Computed values

bare monoclinic HfO2(001), Hf atom (bonded to 4 N, and to 2 O of the surface) of intact adsorbed Hf(NMe2)4, coverage 0.95 per nm² by r2SCAN ΔSCF on r2SCAN+rVV10 geometries (remark: not checked against measurements; the surface is metastable, as it has a lower form; partly dissociated, with a bond stretched by over 18%; includes a rearrangement of the slab; less sure for a transition metal in a compound) => Hf 4f7/2 binding energy shift relative to Hf bonded to 4 N in gas-phase Hf(NMe2)4 0.85 eV, Hf 4f7/2 initial-state shift vs. Hf bonded to 4 N in gas-phase Hf(NMe2)4 1.81 eV, final-state relaxation contribution to the Hf 4f7/2 XPS shift relative to Hf bonded to 4 N in the gas-phase Hf(NMe2)4 molecule -0.96 eV
bare hexagonal La₂O₃(0001) surface, Hf atom (bonded to 4 Cl, and to O of the surface) of intact adsorbed HfCl4, adsorption density 0.83 nm⁻² by PBEsol ΔSCF on r2SCAN+rVV10 geometries (remark: not checked against measurements; a little less sure, as it converged slowly; less sure for a transition metal in a compound) => Hf 4f7/2 BE shift from Hf with 4 bonded Cl neighbors in HfCl₄ vapor -2.68 eV
Ru(0001) slab with H adatoms in threefold fcc sites at full monolayer coverage, Hf atom (in a molecule with no bond to the surface; bonded to 3 N and 5 C) of intact adsorbed HfCp(NMe2)3, adsorption density 0.99 nm⁻² by r2SCAN ΔSCF on r2SCAN+rVV10 geometries (remark: not checked against measurements; at best metastable, as a reacted form is lower; a charge-transfer final state, so the main line may lie higher; less sure for a transition metal in a compound) => core-level Hf 4f7/2 binding-energy shift (relative to Hf bonded to 3 N and 5 C in gaseous HfCp(NMe2)3, after adding the adsorbate-free surface's work function) -0.28 eV, final-state (screening) part of the Hf 4f7/2 shift (relative to Hf bonded to 3 N and 5 C in gaseous HfCp(NMe2)3, after adding the adsorbate-free surface's work function) -1.17 eV
hydroxylated α-Al₂O₃(0001) surface with 15.3 bridging OH groups per nm², Hf atom (in C9H24HfN3; bonded to 3 N, and to 3 O of the surface) of the adsorbed product of the step O-H* + Hf(NEtMe)4 → O-Hf(NEtMe)3* + HNEtMe, adsorption density 0.73 nm⁻² by HSE06 ΔSCF on r2SCAN+rVV10 geometries (remark: not checked against measurements; the product may have lower forms; less sure for a transition metal in a compound) => ΔEB(Hf 4f7/2) relative to Hf with 4 N nearest neighbors in gas-phase Hf(NEtMe)4 -0.75 eV